r2SCAN gives CrLiGe₂O₆(001) surface (space group C2/c) (film 5.1 angstroms in thickness) a largest spin moment on one atom of 2.446 μB.